{"formula": "C15 ZrW2", "xc": "r2SCAN", "G [GPa]": 93, "Young modulus [GPa]": 245}
{"formula": "LaAu2", "sg": "P6/mmm", "xc": "r2SCAN", "formation energy from the elements [eV/atom]": -0.9}
{"formula": "Sc2MgN", "sg": "R-3m", "case": "(0001) surface", "xc": "r2SCAN", "γ_surf [J/m^2]": 1.2}
{"formula": "Pb7HgTi12O32", "sg": "Cm", "case": "(010) surface", "xc": "r²SCAN+rVV10", "γ_surf [J/m^2]": 1.3}